{"compound": "bare cubic TaN(100), distorted versus amorphous SiO2 with 4.1 OH per nm²", "system": "initial uptake of bis(2,4-dimethylpentadienyl)ruthenium with no inhibitor, precursor pressure of 10 Pa", "method": "transition-state theory on r²SCAN+rVV10 (no better than guessing on published processes)", "remark": "this method missed its lab check on sticking probabilities; first steps on ideal surfaces, not a film's selectivity; one patch of a glass that a learned potential made; the slab has a lower form; this approach missed its lab check on selectivity; uptake on SiO2 is rough; uptake on TaN(100) may be too high", "log10 of the uptake rate on TaN(100) over that on SiO2 at 150 °C": 9.6, "log10 of the uptake rate on TaN(100) over that on SiO2 at 250 °C": 7.8, "log10 of the uptake rate on TaN(100) over that on SiO2 at 350 °C": 7.3}